compound	space group	system	theory	remark	result
Fe2CoPd5	P4/mmm	+0.75% biaxial strain in the (100) plane	DFT (PBEsol)	-	near-Fermi-level density of states (DOS, window half-width ≈ 0.2 eV) 0.712 states/eV per atom; spin polarisation near the Fermi level -55.57 %; maximum atom-resolved spin moment 3.118 Bohr magnetons; strain-induced change in total energy 1.635 meV per atom; half-trace of the in-plane stress tensor (compression negative) 2.669 GPa
Co₃Pb₂S₂	R-3m, rhombohedral	-	DFT (PBEsol)	-	near-Fermi-level density of states (DOS, window half-width ≈ 0.2 eV) 0.597 states/eV per atom; spin polarisation near the Fermi level 42.27 %; maximum atom-resolved spin moment 0.325 Bohr magnetons
ε-Fe	-	+1.12% shear strain between [1-100] and [11-20]	DFT (LDA)	-	near-Fermi-level density of states (DOS, window half-width ≈ 0.2 eV) 1.134 states/eV per atom; Fermi-surface average of vF 3.963 10⁵ m/s; strain-induced change in total energy 0.811 meV per atom; τ_shear 2.427 GPa
Si₅C₃	Pm, monoclinic	-	rev-vdW-DF2	-	near-Fermi-level density of states (DOS, window half-width ≈ 0.2 eV) 0.126 states/eV per atom
MoPtNi	Imm2	-	RPBE	-	near-Fermi-level density of states (DOS, window half-width ≈ 0.2 eV) 0.718 states/eV per atom; Fermi-surface average of vF 3.965 10⁵ m/s
Mn₆FeCu	Pm-3, cubic	-	DFT (r2SCAN)	doubtful	near-Fermi-level density of states (DOS, window half-width ≈ 0.2 eV) 1.176 states/eV per atom; G_VRH 104.3 GPa; polycrystalline Young's modulus (Hill) 279.6 GPa; C11 512.0 GPa; C12 181.6 GPa; C44 76.00 GPa
ScNbSi₂	Pmc2₁, orthorhombic	-	DFT (PBE)	-	near-Fermi-level density of states (DOS, window half-width ≈ 0.2 eV) 0.267 states/eV per atom
TaMoCN	P3m1, trigonal	+3.6% shear strain between [0001] and [1-100]	DFT (PBE)	-	near-Fermi-level density of states (DOS, window half-width ≈ 0.2 eV) 0.275 states/eV per atom; Fermi-surface average of vF 3.455 10⁵ m/s; strain-induced change in total energy 10.71 meV per atom; τ_shear 8.811 GPa
Au2AlSn	P-6m2	-2.25% uniaxial strain along [0001], other dimensions held	revPBE	-	near-Fermi-level density of states (DOS, window half-width ≈ 0.2 eV) 0.292 states/eV per atom; Fermi-surface average of vF 10.71 10⁵ m/s; strain-induced change in total energy 4.215 meV per atom; uniaxial stress (tension positive) -3.317 GPa
WNbCo6	P-6m2	-	WC	-	near-Fermi-level density of states (DOS, window half-width ≈ 0.2 eV) 1.004 states/eV per atom; maximum atom-resolved spin moment 0.000 Bohr magnetons
NbP	P-6m2, hexagonal	on the lattice of MoP	DFT (r2SCAN)	-	near-Fermi-level density of states (DOS, window half-width ≈ 0.2 eV) 0.258 states/eV per atom; Fermi-surface average of vF 3.760 10⁵ m/s
IrCuGe2	Pnnm	-	RPBE	-	near-Fermi-level density of states (DOS, window half-width ≈ 0.2 eV) 0.394 states/eV per atom
RbTl₂Bi	Fm-3m, cubic	+0.8% biaxial strain in the (001) plane	DFT (PBE)	-	near-Fermi-level density of states (DOS, window half-width ≈ 0.2 eV) 0.181 states/eV per atom; Fermi-surface average of vF 5.614 10⁵ m/s; strain-induced change in total energy 0.211 meV per atom; half-trace of the in-plane stress tensor (compression negative) 0.172 GPa
LaSc	P4/mmm	+1% biaxial strain in the (001) plane	optB88-vdW	-	near-Fermi-level density of states (DOS, window half-width ≈ 0.2 eV) 1.185 states/eV per atom; Fermi-surface average of vF 3.809 10⁵ m/s; strain-induced change in total energy 0.596 meV per atom; half-trace of the in-plane stress tensor (compression negative) 0.240 GPa
ZrSeTe	-	sheet, -1% biaxial strain in its plane	DFT (PBEsol)	-	near-Fermi-level density of states (DOS, window half-width ≈ 0.2 eV) 0.267 states/eV per atom
Cr6GaAl	Pm-3	-	AM05	-	near-Fermi-level density of states (DOS, window half-width ≈ 0.2 eV) 0.649 states/eV per atom
HfMoN₂	P-6m2, hexagonal	+1.5% shear strain between [11-20] and [0001]	DFT (LDA)	-	near-Fermi-level density of states (DOS, window half-width ≈ 0.2 eV) 0.289 states/eV per atom; Fermi-surface average of vF 2.565 10⁵ m/s; strain-induced change in total energy 1.553 meV per atom; τ_shear 3.104 GPa
AgIn	P4/mmm	+3.6% biaxial strain in the (001) plane, other dimensions held	PW91	-	near-Fermi-level density of states (DOS, window half-width ≈ 0.2 eV) 0.359 states/eV per atom; Fermi-surface average of vF 11.60 10⁵ m/s
Pr₂CuS₄	I4/mmm, tetragonal	at 2 GPa	DFT (PBEsol)	-	near-Fermi-level density of states (DOS, window half-width ≈ 0.2 eV) 2.359 states/eV per atom; spin polarisation near the Fermi level 95.49 %; maximum atom-resolved spin moment 1.883 Bohr magnetons
VMo₂N₃	P-6m2, hexagonal	-	DFT (PBE)	-	near-Fermi-level density of states (DOS, window half-width ≈ 0.2 eV) 0.495 states/eV per atom
RuNi	P3m1, trigonal	-	DFT (PBE)	-	near-Fermi-level density of states (DOS, window half-width ≈ 0.2 eV) 1.294 states/eV per atom
FePdPt₂	I4/mmm, tetragonal	-	DFT (PBEsol)	-	near-Fermi-level density of states (DOS, window half-width ≈ 0.2 eV) 0.935 states/eV per atom; Fermi-surface average of vF 3.228 10⁵ m/s; spin polarisation near the Fermi level -7.22 %; maximum atom-resolved spin moment 3.118 Bohr magnetons
Au₄NCl	I-4m2, tetragonal	at 16 GPa	DFT (PBEsol)	-	near-Fermi-level density of states (DOS, window half-width ≈ 0.2 eV) 0.223 states/eV per atom
In₂BSb₃	P-3m1, trigonal	-2% biaxial strain in the (11-20) plane	DFT (r2SCAN)	-	near-Fermi-level density of states (DOS, window half-width ≈ 0.2 eV) 0.424 states/eV per atom; half-trace of the in-plane stress tensor (compression negative) -1.954 GPa